Simulation summary

When a C atom (in C2H5OSb; bonded to 3 H and C) of the adsorbed product of the step O-H* + O-Sb(OEt)2* → (O)2Sb(OEt)* + EtOH (earlier: Sb(OEt)3 binds at O-H and loses OEt as EtOH) on amorphous SiO2 with 4.1 OH per nm² (coverage 0.69 per nm²) is calculated with PBEsol ΔSCF on r²SCAN+rVV10 geometries (remark: not checked against measurements; one small patch, and a learned potential made the glass; the surface is metastable, as it has a lower form; the product may have lower forms; less sure, as electrons probably drifted into a level that the hole pulls down), the core-level C 1s binding-energy shift (relative to C bonded to 3 H and C in gaseous Sb(OEt)3) is -0.19 eV.
When one Pd atom adsorbed on two epitaxial Pd monolayers constrained to the in-plane lattice of their W(110) substrate is calculated with PBEsol (remark: the same calculation in r2SCAN+rVV10 missed its lab check on metal adatoms; the added element's arrangement is assumed), the adatom adsorption energy, E_ads = E(slab+atom) − E(slab) − E(atom) is -3.521 eV.
We ran PBE0-D3(BJ)/SMD//B3LYP-D4 with no outer waters and a literature proton hydration energy on [Pt(C2H7NO)(H2O)2]2+ = [Pt(C2H6NO)(H2O)2]+ + H+ (aqueous) (ligand, in any protonation state: ethanolamine) (remark: the same calculation in ωB97M-V/SMD missed its lab check; the method's mean absolute error on like measurements is 4.1 log units) and found that its pK_a at 25 °C is 0.0.
We ran r²SCAN on Ir on Si's site in diamond cubic Si in Fd-3m (net spin 0 μB at charge +1 and 1 μB at charge 0) (remark: such values missed their lab check) and found that its emission linewidth at 0 K for hole capture by the 0 charge state is 0.10 eV.
We ran HSE06 on r²SCAN geometries on a Zn atom (bonded to 4 O; 3.81 Å from the defect) at interstitial H (charge -1; as H on metal; nearest metals Zn at 1.6 Å, Zn at 1.7 Å, In at 3.1 Å, In at 3.4 Å and Zn at 3.4 Å) in amorphous multicomponent oxide with In, Ga and Zn cations in a mole ratio of 5:1:6 (remark: such values missed their lab check; a learned potential made the glass; usually not the lowest form at this charge; includes a lasting rearrangement of the glass) and found that its ⁶⁷Zn quadrupolar coupling constant C_Q is -28.5 MHz.
We ran r²SCAN on HSE06 geometries on a S–N defect pair (S_C–N_C) in C in Fd-3m (charge 0, spin 1/2, about Cs symmetry, nucleus: C with 3 C at 1.50 to 1.54 Å and 1 S at 1.68 Å, 1.68 Å from the atom with the most spin, mean of 2 alike) (remark: this charge is never the stable one) and found that its local spin population from Voronoi analysis is 0.037 electrons.
We ran PBEsol on HSE06 geometries on Mo at the Al position in α-Al2O3 (charge +1, spin 1, about C1 symmetry, nucleus: Al with 6 O at 1.85 to 1.97 Å, 3.28 Å from the atom with the most spin) and found that its e²qQ/h of ²⁷Al is 1.70 MHz and its local spin population from Voronoi analysis is 0.007 electrons.
When the gas-phase dissociative electron attachment e⁻ + GeCl4(NH3) → GeCl3(NH3) + Cl⁻ is calculated with CCSD(T)//ωB97X-D3(BJ) (remark: not checked against measurements), the reaction threshold energy from thermochemistry at 0 K is -0.07 eV.
We ran r²SCAN on Os in an interstitial position in niobium nitride (NbN) in P-6m2 (remark: not checked against measurements) and found that its solution energy of Os relative to bulk Os is 11.92 eV.
We ran rev-vdW-DF2 on the reaction Cu(hfac)(cod)* + H* → Cu(cod)* + Hhfac* on Al/Cu-terminated θ-CuAl2(101) (Hhfac: hexafluoroacetylacetone (enol), cod: 1,5-cyclooctadiene, hfac: hexafluoroacetylacetonate) (remark: this method puts whole depositions too far uphill) and found that its reaction energy E_rxn, non-interacting separate adsorbates is 0.09 eV.
When Si–O bond cleavage in Si(OSiH3)2F-OSiH3 (SiO2 cluster model) by acetic acid in aqueous solution (associative pathway, 3 additional explicit waters, etchant concentration 1 mol/L) is calculated with PBE0-D3(BJ)/SMD//B3LYP-D4 (remark: this method missed its lab check), the overall free-energy barrier ΔG‡ (25 °C, largest climb from the reactants or any earlier minimum) is 85.0 kJ/mol and the log10 of the Eyring rate constant per bond (s⁻¹) at 25 °C and 1 M etchant is -2.1.
When the reaction 1/2 F2(g) → F(surface) on initially bare ZrN(100), after adsorbing 28.6 F per nm² (0.84 nm² cell) is calculated with r²SCAN+rVV10 (remark: not checked against measurements; a rebuilt layer, which a real surface needn't reach; its electronic state is in doubt; the slab may be too thin), the mean ΔE_rxn from zero up to this coverage is -4.33 eV and the mean energy of reaction for raising the coverage from 19.1 per nm² to this value is -3.82 eV.
When gaseous FeOBr (name: bromooxoiron) is calculated with G0W0@ωB97X-D3(BJ)//ωB97X-D3(BJ) (remark: not checked against measurements), the EB of occupied level 13 (numbered from the HOMO, degenerate levels grouped) is 27.4 eV and the EB of occupied level 14 (numbered from the HOMO, degenerate levels grouped) is 29.4 eV.
We ran r²SCAN+rVV10 on the reaction Ge-O + HBr → Ge-Br + H-O of one molecule with one Ge-O bond in GeO2 in the amorphous state (at the activated complex for one 1.74 Å bond taken because it yields a low product, the attacked Ge being bonded to 4 O and the leaving O to 2 Ge at an angle of 136° to that bond) (remark: a learned potential made the glass; the attacked bond doesn't fully break) and found that its net Bader charge of the germanium atom under attack is 2.46 e, its atoms-in-molecules (AIM) net charge of the leaving oxygen is -1.24 e, its Bader charge on the Br atom of the molecule is -0.53 e and its net Bader charge on the transferring H is 0.51 e.
We ran r²SCAN+rVV10 on initially bare Si0.5Ge0.5(100), with buckled dimers (p(2×2)), after adsorbing 13.1 O per nm² (1.23 nm² cell) (remark: a rebuilt layer, which a real surface needn't reach; one random arrangement of the alloy) and found that its average Bader charge before modification on lifted surface Ge bonded to 2 added O is 0.02 e and its ⟨q_Bader⟩ after modification, lifted surface Ge bonded to 2 added O is 1.36 e.
We ran HISS on interstitial oxygen near the HfO2/Si(001) heterointerface (0.6 Å into the Si from interface 1, the upper (001) face of Si against HfO2, bonded to 2 Si at charge 0, bonded to 1 Hf + 1 Si at charge -2, Fermi level at the VBM of Si, against O2 molecules) (remark: one site in one model; its depth differs with its charge; not checked against measurements) and found that its E_form(q = -2) is 0.43 eV.
When a Ga atom (bonded to 4 O at 1.83 to 1.86 Å) (the highest in coupling of 3 such) in amorphous In-Ga-Zn oxide (In:Ga:Zn = 2:3:1) (defect-free, quenched sample 7) is calculated with HSE06 on r²SCAN geometries (remark: such values missed their lab check; a learned potential made the glass; the sign means little, as η is near 1), the C_Q (e²qQ/h) of ⁷¹Ga is 15.8 MHz.
When an O atom (bonded to 1 In, 1 Ga and 2 Zn at 1.83 to 2.29 Å) in amorphous In-Ga-Zn oxide (In:Ga:Zn = 3:2:1) (defect-free, quenched sample 3) is calculated with HSE06 on r²SCAN geometries (remark: such values missed their lab check; a learned potential made the glass), the ¹⁷O NMR quadrupolar coupling parameter C_Q is -2.69 MHz.
We ran r²SCAN on an O atom (bonded to 1 In and 2 Ga at 1.85 to 2.13 Å) in amorphous multicomponent oxide with In, Ga and Zn cations in a mole ratio of 1:4:1 (defect-free quenched configuration #3) (remark: such values missed their lab check; a learned potential made the glass) and found that its ¹⁷O NMR quadrupolar coupling parameter C_Q is 4.96 MHz and its η (EFG) is 0.46.
When the etch step (*Ge)GeH2Cl + H2O(g) → *GeH + GeH2Cl(OH)(g) (H2O breaking the last Ge-Ge back bond) on (111) surface of germanium with every outermost atom terminated by a single hydrogen atom (1.25 nm² surface cell) is calculated with rev-vdW-DF2//r²SCAN+rVV10 (remark: not checked against measurements), the pre-reaction adsorption energy (negative = favorable) is -0.22 eV, the reaction energy ΔEr (free reactants → free products) is 0.45 eV, the energy of reaction from infinitely separated reactants to surface-bound products prior to desorption is 0.26 eV and the E_des of the gaseous product is 0.19 eV.
When the V_Pt–P complex in Pt-Al compound PtAl2 in Fm-3m (P uptake from PH3 with H2 evolution, at a site bordered by 8 Al, counting the cost of creating the vacancy by moving one Pt to its elemental phase) is calculated with PBEsol on rescaled r²SCAN geometries (remark: not checked against measurements), the solution energy without ZPE correction is 1.01 eV and the zero-point-corrected dissolution energy (zero-point term from r²SCAN) is 0.81 eV.
When a Zn atom (with a share of the trapped electrons; neighbours O at 1.97, 1.97 and 2.03 Å; nearest metal Zn at 2.77 Å; 1.75 Å from the defect) at an O vacancy with one H 2.3 Å away (charge -1; as H on metal; the missing O was bonded to 1 In and 3 Zn; the metals nearest to the vacant site are In at 1.5 Å, Zn at 1.7 Å, Zn at 1.9 Å, Zn at 2.4 Å and Zn at 3.4 Å) in amorphous In-Zn-O with In:Zn = 1:1 is calculated with LAK ΔSCF on r²SCAN geometries (remark: not checked against measurements; a learned potential made the glass; it may ionize in a larger cell; metals trap two of the electrons, and in HSE06 such forms are almost never as stable as charge +1; without the cell's charged background, about 0.2 eV higher per unit of positive charge), the zinc 2p core-level binding energy minus its mean value in the film without defects is -0.16 eV.
We ran HSE06 on a vacancy–Nb defect pair (V_O–Nb_Hf) in monoclinic HfO2 (charge +2, spin 1/2, on the O site with 3 Hf at a mean 2.08 Å, about C1 symmetry, nucleus: O with 3 Hf at 2.17 to 2.24 Å and 1 Nb at 2.18 Å, 2.18 Å from the atom with the most spin) and found that its PAW-sphere p spin population of the atom is 0.007 electrons.
When the reaction CH3C(CH)NH2* → CH3C(C)NH2* + H* on Co/Si-terminated CoSi2(110) is calculated with harmonic transition-state theory on rev-vdW-DF2 (remark: this method missed its lab check on barriers), the log10 of the forward rate constant in s⁻¹ at 200 °C is 2.3, the log10 of the forward rate constant in s⁻¹ at 300 °C is 4.6, the log10 of the forward rate constant in s⁻¹ at 400 °C is 6.2 and the log10 of the reverse rate constant in s⁻¹ at 300 °C, per site at unit coverages is 6.4.
We ran B3LYP-D4/C-PCM on the second transition state in the aqueous cleavage of the Si-O bond of Si(OH)3-OSi(NH2)3 (a cluster model of silicon oxynitride) by acid hydrolysis with H3O⁺ (3 further explicit waters, etchant at 1 mol/L, associative path; at this point: Si-O breaks) and found that its d(Si–O) for the bond to the leaving group is 2.606 Å and its imaginary frequency magnitude is 111 1/cm.
We ran r²SCAN on an O atom (bonded to 3 Ga; 3.74 Å from the defect) at interstitial H (charge -1; as a hydroxyl; nearest metals Ga at 2.6 Å, Ga at 2.6 Å, Ga at 2.8 Å, Ga at 2.8 Å and In at 3.0 Å) in amorphous In-Ga oxide (In:Ga = 1:5) (remark: not checked against measurements; a learned potential made the glass; the structure isn't a minimum in HSE06; metals trap two of the electrons, and in HSE06 such forms are almost never as stable as charge +1; includes a lasting rearrangement of the glass; without the cell's charged background, about 0.2 eV higher per unit of positive charge; with the core hole its sign may differ) and found that its initial-state contribution to the O 1s binding energy shift from the average over O atoms in the defect-free film is 0.59 eV and its initial-state oxygen 1s core-electron binding energy minus that of the same atom without the defect is -0.19 eV.
When a Zn–N defect pair (Zn_In–N_O) in bixbyite In2O3 in Ia-3 (charge -1, spin 1/2, on the In site with 6 O at a mean 2.19 Å, about C1 symmetry, nucleus: O with 4 In at 2.17 to 2.20 Å, 2.8 Å from the atom with the most spin) is calculated with r²SCAN on HSE06 geometries, the eQV_zz/h at the ¹⁷O nucleus is 0.98 MHz and the local spin population from Voronoi analysis is 0.032 electrons.
We ran HSE06 ΔSCF on r²SCAN+rVV10 geometries on a surface O atom (bonded to H and 3 Y; 0.2 Å above the adsorbate-free surface's top heavy atom) beside reacted EtOH (split into C2H5O (on Y) and H (on O)) on clean bixbyite Y2O3(111) surface (coverage 0.52 × 10¹⁴ cm⁻²) (remark: its lab check passed, but had no case like this; other products may be lower) and found that its EB(O 1s) (adsorbate-free surface E_vac = 0, calibrated to one experimental line) is 536.46 eV and its XPS chemical shift of O 1s from the substrate component is 2.71 eV.
We ran DD-PBE0 on HSE06 geometries on a Zn–Mg defect pair (Zn_Ga–Mg_Ga) in gallium nitride (GaN) (charge 0, spin 1, about Cs symmetry, nucleus: Mg with 4 N at 2.02 to 2.09 Å, part of the defect, 2.09 Å from the atom with the most spin) (remark: probably depends on the cell's size) and found that its e²qQ/h for ²⁵Mg is 7.87 MHz and its local spin population from Voronoi analysis is 0.013 electrons.
We ran HSE06 on Re at the Ti position in rutile (TiO2) (charge 0, spin 3/2, about D2h symmetry, nucleus: Ti with 6 O at 1.93 to 1.99 Å, 3.57 Å from the atom with the most spin, mean of 4 alike) (remark: hardly checked against measurements for such a metal; the orbital term is left out, and may be large) and found that its ⁴⁷Ti anisotropic hyperfine coupling b (A∥ = a + 2b) is -0.23 MHz.
When an In atom (bonded to 4 O; to 5 O without the defect; 2.52 Å from the defect) at an O vacancy holding one H (charge -1; as H on metal; the missing O was bonded to 4 In; nearest metals In at 2.0 Å, In at 2.5 Å, In at 2.5 Å, Ga at 2.7 Å and In at 3.2 Å) in amorphous multicomponent oxide with In, Ga and Zn cations in a mole ratio of 10:1:1 is calculated with r²SCAN (remark: such values missed their lab check, which had only other elements; a learned potential made the glass; it may ionize in a larger cell; metals trap two of the electrons, and in HSE06 such forms are almost never as stable as charge +1; includes a lasting rearrangement of the glass; the sign means little, as η is near 1), the C_Q (e²qQ/h) of ¹¹⁵In is 236 MHz and the η (EFG) is 0.93.
When the band of the Si-N stretch of NH2 bonded to Si (mixed with the motion of the slab's own bonds; the higher in wavenumber of 2 such; 2 modes per cell) at the reacting site before the step N-H* + N-Hf(NH2)3* → (N)2Hf(NH2)2* + NH3 (earlier: HfCl4 binds at N-H and loses Cl as HCl, then NH3 replaces the grafted group's Cl with NH2, releasing HCl (three times)) on β-Si3N4(0001) surface terminated with 6.0 NH2 and 6.0 NH per nm² (cell area 1.5 nm²) is calculated with PBEsol (remark: not checked against measurements; less sure, as it couples to atoms that were held), the IR band intensity per simulation cell (electric field along the surface normal) is 42 km/mol.